DFT results

compound & symmetry & case & functional & remark & formation energy from the elements [eV per atom] & experiment \\
\hline
tetragonal SnTiPb$_2$O$_6$ & I4mm & - & vdW-DF & - & -2.0 & - \\
Fe2P-type Pt2Ge & P-62m & - & LDA & doubtful: it includes the strain energy of another functional's geometry & -0.4 & - \\
orthorhombic VScSi$_4$ & F222 & - & PET-OMat-S (machine-learned potential) & - & -0.4 & - \\
FeCoO4 & P2/m & sheet, 1 layer & PBE+D3(BJ) & - & -1.0 & - \\
orthorhombic Mg$_2$STe & Pmn2$_1$ & - & GGA-PBEsol & - & -1.1 & - \\
trigonal WNb$_3$Hf$_2$N$_6$ & P3m1 & - & GGA-PBEsol & doubtful: it includes the strain energy of another functional's geometry & -1.3 & - \\
monoclinic VAlTe$_4$ & P2/m & sheet, layer count 1 & SevenNet-0 (machine-learned potential) & doubtful: it includes the strain energy of another functional's geometry & -0.4 & - \\
cubic AuPt$_3$ & Pm$\bar{3}$m & - & PW91 & - & 0.1 & - \\
tetragonal AlIn$_4$As$_4$Sb & I$\bar{4}$ & - & PET-OMAD-S (machine-learned potential) & - & -0.2 & - \\
Ge$_2$SeS & - & sheet & GGA-PBEsol & doubtful: it includes the strain energy of another functional's geometry & -0.2 & - \\
orthorhombic Ti$_2$N$_2$O & Cmc2$_1$ & - & r²SCAN & - & -2.0 & - \\
tetragonal In$_2$AlSrLiP$_4$ & P$\bar{4}$2m & - & GGA-PBEsol & - & -0.5 & - \\
monoclinic WHfO$_4$ & P2$_1$ & - & rSCAN & doubtful: it includes the strain energy of another functional's geometry & -2.8 & - \\
orthorhombic Ta$_3$CN$_2$ & Amm2 & - & GGA-PBEsol & - & -1.0 & - \\
monoclinic Zn$_2$Mg$_3$Cd$_3$S$_5$Se$_3$ & Cm & - & PET-MAD-S 1.6 (machine-learned potential) & - & -1.1 & - \\
2H-SiC & P63mc & - & WC & doubtful: it includes the strain energy of another functional's geometry & -0.3 & SiC (phase not stated): formation enthalpy = -15 kcal/mol (298 K) \\